Simulation summary

1. gallium(II) sulfide (GaS), isolated sheet: RPBE electron effective mass 0.23 m_e
2. W7Ta [P2/m, No. 10], -2.25% uniaxial deformation along [001], cell otherwise fixed: LDA density of states within about 0.2 eV of the Fermi level 0.406 states/eV per atom
3. AuLaO2 [R-3m, No. 166], under 10 GPa: GW (G₀W₀@PBE) calculated smallest direct gap 3.211 eV
4. Sc2LaS4Cl [P4/mmm, No. 123]: r²SCAN lowest optical phonon at the zone centre (negative if imaginary) 48.51 cm⁻¹